## SrCaTi₂O₆ [I4̄2m, No. 121], (100) face, film thickness 5.5 Å
DFT (r2SCAN) results
ionisation energy: 5.83 eV

## WSSe, 2D slab
DFT (r2SCAN) results
remark: doubtful
ionisation energy: 5.25 eV

## BaHCl (barium hydride chloride), (100) surface slab, thickness ≈ 9 Å, Ca substituted for the outermost Ba
DFT-PBEsol results
ionisation energy: 5.92 eV

## La₂O₂Bi₂Se₃S, 2D slab
DFT (r2SCAN) results
remark: doubtful
ionisation energy: 5.26 eV

## SnC (tin carbide) [P6₃mc, No. 186], (101̄0) face, H-passivated thin film, t = 6.2 Å
DFT-PBEsol results
ionisation energy: 4.61 eV

## SnGe [P3̄m1, No. 164], (101̄0) face, H-passivated thin film, t = 3.7 Å
rev-vdW-DF2 results
ionisation energy: 4.25 eV

## CrSiTe₃ (chromium silicon telluride) [R3̄, No. 148], 2D slab, 2L
DFT (r2SCAN) results
ionisation energy: 5.15 eV

## NaBiO₂ [P2₁/m, No. 11], (001) face, film thickness 12.9 Å
DFT-PBE results
remark: doubtful: the cells may differ in a second way, such as a distortion that only some of them made, so their differences needn't come from the stated change
ionisation energy: 4.38 eV

## HfSiC2 [R3m], (11-20) surface, 9.9 Å film
DFT (r2SCAN) results
ionisation energy: 3.79 eV

## ferroelectric lithium tantalate [R3c, No. 161], (112̄0) face, film thickness 7.7 Å
DFT-PBEsol results
ionisation energy: 7.03 eV

## LiBiO₃ (lithium bismuthate) [R3̄c, No. 167], (112̄0) face, film thickness 5.5 Å
DFT (LDA) results
ionisation energy: 7.12 eV

## In₂AlAsSb₂ [P3m1, No. 156], (112̄0) face, film thickness 6.7 Å
DFT-PBE results
ionisation energy: 4.87 eV

## ferruccite (sodium tetrafluoroborate), (001) face, film thickness 3.5 Å
HSE06@PBE results
ionisation energy: 10.95 eV

## MgV2O6 [C2/m], (010) surface, 6.9 Å film
DFT-PBEsol results
ionisation energy: 7.60 eV

## Ga₂S₃ (gallium(III) sulfide) [R3̄, No. 148], (112̄0) face, film thickness 9.3 Å
RPBE+D3 results
remark: doubtful: the cells may differ in a second way, such as a distortion that only some of them made, so their differences needn't come from the stated change
ionisation energy: 6.23 eV

## Bi2Te2Se [R-3m], sheet, 3 layers
PBE+D4 results
ionisation energy: 5.00 eV